First-principles data

Compound, Space group, System, Theory, Remark, Result
interstitially incorporated O close to where the SiO₂ film meets the Si(001) substrate in model 2, -, "5.7 Å into the amorphous SiO2 from interface 2, bonded to 1 O + 1 Si at charge 0, bonded to 2 Si at charge -2", DFT (r2SCAN), one site in one model; a metastable level in HSE06; the same calculation in HSE06 missed its lab check, "E(0/-1) − E_V, with E_V of Si 0.46 eV; E(-1/-2) − E_V, with E_V of Si 0.08 eV"
"β-Si₃N₄(0001) (6.0 NH₂/nm², 6.0 NH/nm²) after adding 2.7 HCl/nm²", -, "one impact of a neutral 25 eV Ar atom, incident along the normal, on a line that passes 1.67 Å from Cl 1.9 Å above the top and 1.51 Å from H 0.5 Å above the top, slab at 0 K, depths below the host's highest atom, negative above it", r2SCAN molecular dynamics, "one trajectory, not a mean", kinetic energy of the target slab 38.5 fs into the simulation 4.16 eV; kinetic energy of the target slab 45.2 fs into the simulation 3.71 eV; kinetic energy of the target slab 57.8 fs into the simulation 5.92 eV; kinetic energy of the target slab 60.4 fs into the simulation 7.14 eV; kinetic energy of the target slab 125.4 fs into the simulation 6.77 eV; kinetic energy of the target slab 165.8 fs into the simulation 7.15 eV
polar orthorhombic (Pca21) HfO2 with Mg on 3.12% of the cation sites and Mo on 3.12% of the cation sites, -, "stress-free, one quasi-random Hf30MgMoO64 cell, uniform polarization reversal through the tetragonal structure", HSE06 on r2SCAN+rVV10 geometries, -, theoretical band gap (at the transition state) 3.47 eV
amorphous Ga-Zn mixed oxide with a molar Ga-to-Zn ratio of 1:2, -, "O atom (bonded to 4 Zn; 3.86 Å from the defect) at interstitial H (charge -1; as a hydroxyl; nearest metals Ga at 2.4 Å, Ga at 2.6 Å, Zn at 2.6 Å, Zn at 2.8 Å and Zn at 3.0 Å)", DFT (r2SCAN), "such values missed their lab check; a learned potential made the glass; metals trap two of the electrons, and in HSE06 such forms are almost never as stable as charge +1", ¹⁷O quadrupole coupling constant (C_Q) 1.32 MHz; quadrupolar asymmetry 0.88
monoclinic HfO2, P21/c, "F on O's site next to Y on Hf's site, charge +1, spin 1/2, on the O site with 3 Hf at a mean 2.08 Å, about C1 symmetry, nucleus: Y with 6 O at 2.15 to 2.40 Å and 1 F at 2.23 Å, part of the defect, 2.4 Å from the atom with the most spin", hybrid DFT (HSE06), -, integrated spin magnetization in the atom's Voronoi volume 0.001 electrons; p contribution to the site's PAW-sphere spin magnetisation 0.002 electrons; d-projected spin magnetization within the atom's PAW sphere -0.001 electrons; N_f↑ − N_f↓ in the atom's PAW sphere 0.001 electrons
an N dangling bond (backed by two Si) with added H near the interface of Si3N4 on the polar faces of GaN, -, "1.8 Å into the amorphous Si3N4 from interface 2, the N face, (000-1), of GaN against Si3N4", DFT (r2SCAN), one site in one model; shallow levels aren't counted; a lower structure may be missing; a form with H as a separate proton is probably lower, stable charge state q for E_F anywhere in the GaN band gap 0.00 e
α-cristobalite SiO2(101) with 4.9 single silanols per nm², -, "reaction O-Ti(OEt)3* + H2O → O-Ti(OH)(OEt)2* + EtOH (co-reactant's ligand exchange; following O-H* + Ti(OEt)4 → O-Ti(OEt)3* + EtOH; the grafted Ti is bonded to one O of the surface), 1.63 nm² cell", r2SCAN+rVV10, this method missed its lab check on barriers, barrier height ΔE‡ referenced to the adsorbed reactant state 0.28 eV; E(TS) − E(separated reactants) -0.46 eV; back-reaction barrier from the surface-bound products 0.23 eV; overall ΔE‡ including the desorption step (greatest rise from any state to any that follows it) 1.05 eV
isolated slab with 8 metal-atom layers built from bulk P42/nmc ZrO₂ in the (100) orientation, -, "indexed on a 3.6 × 3.6 × 5.2 Å cell, with 1 NH3 taken up on each face per 37 Å² cell", r2SCAN on r2SCAN+rVV10 geometries, not checked against measurements; it may have no barrier to the lower form; sensitive to the arrangement of H; only metastable, absolute difference in E_vac between the top and bottom surfaces 0.01 eV
a-In–Ga–Zn–O with cation ratio In:Ga:Zn = 3:2:1, -, "In atom (bonded to 5 O and 1 H; to 6 O without the defect; 1.95 Å from the defect) at an O vacancy holding one H (charge -1; as H on metal; the missing O was bonded to 4 In; nearest metals In at 1.9 Å, In at 2.1 Å, In at 2.4 Å, In at 2.9 Å and Ga at 3.5 Å)", HSE06 on r2SCAN geometries, "such values missed their lab check, which had only other elements; a learned potential made the glass; it may ionize in a larger cell; metals trap two of the electrons, and in HSE06 such forms are almost never as stable as charge +1", ¹¹⁵In nuclear quadrupole coupling constant (C_Q) 246 MHz
B-Nb₂O₅, -, "platinum substitutional on niobium, with the pure elements as reservoirs", hybrid DFT (HSE06), a lower state may be missing; a hybrid suits this metal reservoir poorly; not checked against measurements, defect formation energy at the valence band maximum (q = -2) 14.57 eV; defect formation energy at the valence band maximum (q = -3) 18.15 eV
"dissociation of adsorbed SiH₃N(CH₃)₂ into adsorbed N(CH₃)₂ and SiH₃ on Co/Si-terminated CoSi(100) with 0.6 1,4-diisopropyl-1,4-diazabutadiene (iPr-dad) per nm² already adsorbed", -, "1.56 nm² cell, iPr-dad: 1,4-diisopropyl-1,4-diazabutadiene", RPBE//rev-vdW-DF2, "only an estimate, as no saddle converged; the clean surface's cell may differ in width", "transition-state energy relative to that on the clean surface, both referenced to the gas phase -0.04 eV"
wurtzite AlN, -, "silicon substitutional on aluminum adjacent to a carbon substitutional on nitrogen, charge +1, spin 1/2, about Cs symmetry, nucleus: Al with 4 N at 1.88 to 1.93 Å, 4.81 Å from the atom with the most spin", DD-PBE0 on HSE06 geometries, the isotropic part lacks core polarization, isotropic component of the aluminum-27 hyperfine interaction 3.49 MHz; ²⁷Al anisotropic hyperfine constant b (A∥ = a + 2b) 1.56 MHz
N diffusion along the (21-31) twin boundary in hcp Ru, -, -, DFT (r2SCAN), this method missed its lab check, "sum of migration energy along [-12-1-3] and any defect formation energy 0.56 eV; activation energy including any defect formation (in the plane, perpendicular to [-12-1-3]) 1.31 eV; change in diffusion activation energy from bulk to boundary (direction of lowest activation energy) -0.44 eV; E_a,gb(min) − E_a,bulk + ΔE_seg -2.14 eV"
bare Ge(100) slab with p(2×2) dimer buckling, -, "surface Ge atom (bonded to 3 Ge, and to O of the adsorbate; 0.5 Å below the adsorbate-free surface's top heavy atom) beside the adsorbed product of the step MoO2Cl* → MoO2* + Cl* (earlier: MoO2Cl2 dissociates at its bond to Cl), coverage 0.78 per nm²", PBEsol ΔSCF on r2SCAN+rVV10 geometries, "its lab check passed, but had no case like this; a 3p hole stands in for the 3d one; the product may have lower forms", BE(Ge 3d5/2) relative to E_vac of the surface prior to adsorption (single-line experimental calibration) 34.18 eV; ΔBE(Ge 3d5/2) vs. the substrate peak 0.35 eV
an O vacancy near the interface of HfO2/SiO2 on Si(001) (model 2), -, "0.5 Å into the Si from interface 1, the upper (001) face of Si against SiO2, total charge 0, reaction: Si-Si + H2O → Si-OH + H-Si", DFT (r2SCAN), one path at one site in one model; not checked against measurements, "IS energy referenced to the separated reactants, neutral site and gas-phase H₂O -0.46 eV; E_TS relative to neutral site + H₂O(g) 0.95 eV; final-state energy relative to the isolated neutral site and gas-phase H₂O -0.73 eV"
zinc-blende InP, F-43m, "phosphorus interstitial, net spin 0 μB at charge +3 and 1 μB at charge +2", r2SCAN + one-dimensional multiphonon theory with HSE06 coupling, "one charge is never the lowest (negative U); one vibration describes it poorly; from an extrapolated curve; other routes probably dominate; depends on where the coupling is taken; such values missed their lab check badly, and real capture can be far faster", σ_n(T = 300 K) for direct multiphonon capture of an electron at a defect of charge +3 9.3e-16 cm²